First-principles data

When the etch step (*O)2SiF2 + HF(g) + HF(g) → (*O)SiF3 + *OH + HF(g) (HF breaking the Si-O back bond, with a second HF as the proton's relay; once the site has reacted with 1 HF) on amorphous SiO2 with 4.1 F per nm² (at the Si that starts bonded to F at 1.56, F at 1.57, O at 1.60 and O at 1.60 Å, whose 1.60 Å bond breaks, 1.45 nm² cell) is calculated with HSE06-D3(BJ)//r2SCAN+rVV10 (remark: one edge is a state of the slab's back; one patch of a glass that a learned potential made; one site of one small amorphous model; the surface is metastable, as it has a lower form), the calculated initial thin-slab band gap including surface states is 7.67 eV, the E_HOMO − E_vac of the slab before reaction is -9.83 eV, the slab LUMO energy vs. vacuum before the reaction step is -2.16 eV, the calculated transition-state bandgap of the thin slab with surface states is 7.67 eV, the calculated thin-slab band gap including surface states after the reaction step and removal of any gaseous product is 7.71 eV and the highest occupied orbital energy ε_HOMO of the slab relative to E_vac (post-step, any volatile product removed) is -9.67 eV.